Calculated properties

formula; space group; system; theory; remark; result
gallium(III) arsenide (GaAs); -; Ga_As–O_As, charge +1, C1 symmetry, local vibrational mode: the 2nd highest of 2; PBEsol at r²SCAN's lattice; "the ground state's spin is unsure; the cell may be too small"; harmonic wavenumber (64-site cell, one k-point) 398 cm-1
bare Ir(111); -; band of the antisymmetric deformation of CH3 bonded to C (4 modes per cell) at the reacting site after the step ZnEt2 → ZnEt* + Et*, 1.0 nm² cell; r²SCAN+rVV10; "such values missed their lab check in r2SCAN+rVV10; noisy force constants; the product may have lower forms"; "harmonic wavenumber (intensity-weighted mean) 1456 cm-1; harmonic wavenumber with D in place of H 1057 cm-1"
hydroxylated α-Al2O3(0001), with 15.3 bridging OH per nm²; -; "band of the O-H stretch of hydrogen-bonded OH bonded to two Al (the lower in wavenumber of 2 such; one mode per cell) at the reacting site after the step O-H* + (O)2MoF4* → (O)3MoF3* + HF (earlier: MoF6 binds at O-H and loses F as HF, then the grafted group loses F as HF to another O-H), 1.4 nm² cell"; rev-vdW-DF2; "such values missed their lab check in r2SCAN+rVV10; the product may have lower forms"; harmonic wavenumber 3415 cm-1
gallium(III) nitride (GaN); -; Sc_Ga–N_i, charge 0, C1 but nearly Cs symmetry, local vibrational mode: the 3rd highest of 3, in a phonon gap; r²SCAN; its lab check passed, but had no case like this; "harmonic wavenumber 397 cm-1; harmonic wavenumber (¹⁵N in place of ¹⁴N at the defect's N) 394 cm-1"
(NH2 + H)/Si(100)-(2×1) with one pair on every dimer and all pairs oriented alike along the row; -; band of the wag of NH2 bonded to Si (3 modes per cell) at the reacting site before the step N-H* + SiMe3(NMe2) → N-SiMe3* + HNMe2, 1.2 nm² cell; GGA-PBEsol; -; harmonic wavenumber (intensity-weighted mean) 523 cm-1
4H-SiC; P63mc; P on Si's site next to Sc on Si's site, 4H polytype, charge +1, C1 symmetry, local vibrational mode: the only one, mostly of atoms other than the defect's P, in a phonon gap; r²SCAN; its lab check passed, but had no case like this; "harmonic wavenumber 674 cm-1; harmonic wavenumber (¹³C in place of ¹²C at a C 1.75 Å from the defect's P) 658 cm-1"
clean Mo(110); -; band of the antisymmetric deformation of CH3 bonded to Ga (2 modes per cell) at the reacting site after the step GaMe3 → GaMe2* + Me*, 1.1 nm² cell; rev-vdW-DF2; "such values missed their lab check in r2SCAN+rVV10; the product may have lower forms"; harmonic wavenumber (intensity-weighted mean) 1392 cm-1
amorphous InGaZnO4 surface with 6.9 OH groups per nm²; -; "band of the Ga-O stretch of O bonded to Ga and Si (mixed with the Si-O stretch of O bonded to Ga and Si; one mode per cell) at the reacting site before the step O-H* + O-SiH3* → (O)2SiH2* + H2 (earlier: SiH3(NiPr2) binds at O-H and loses NiPr2 as HNiPr2), 1.2 nm² cell"; r²SCAN+rVV10; "such values missed their lab check in r2SCAN+rVV10; one small patch, and a learned potential made the glass"; "harmonic wavenumber 518 cm-1; harmonic wavenumber with D in place of H 477 cm-1"
boron nitride (BN); F-43m, cubic; O_N–H_i, charge 0, C3v symmetry, local vibrational mode: the highest of 2, mainly a stretch of B-H; HSE06 at r²SCAN's lattice; -; harmonic wavenumber 3113 cm-1
hydroxylated (101) face of α-cristobalite SiO2 with 4.9 OH nm⁻² present as single silanols; -; gain peak (mostly the rock of CH3 bonded to C) in the infrared difference spectrum (after less before, reacting groups only, field normal to the surface, 20 cm-1 line width) of the step O-HfCl3* + tBuOH → O-HfCl2(OtBu)* + HCl (earlier: HfCl4 binds at O-H and loses Cl as HCl), 1.6 nm² cell; r²SCAN+rVV10; "such values missed their lab check in r2SCAN+rVV10; the product may have lower forms"; harmonic wavenumber 1187 cm-1
wurtzite AlN; P63mc; B on Al's site next to interstitial N, charge +3, Cs symmetry, local vibrational mode: the 4th highest of 5; r²SCAN; the structure may be metastable in r2SCAN; "harmonic wavenumber 1017 cm-1; harmonic wavenumber (¹⁵N in place of ¹⁴N at the defect's N) 1014 cm-1; harmonic wavenumber (¹⁰B in place of ¹¹B at the defect's B) 1035 cm-1"
(111) face of germanium with one hydrogen atom chemisorbed on each outermost atom; -; gain peak (mostly the antisymmetric N-C stretch of CH3 bonded to N) in the infrared difference spectrum (after less before, reacting groups only, field normal to the surface, 20 cm-1 line width) of the step Ge-H* + Hf(NMe2)4 → Ge-Hf(NMe2)3* + HNMe2, 1.2 nm² cell; r²SCAN+rVV10; the product may have lower forms; harmonic wavenumber 1173 cm-1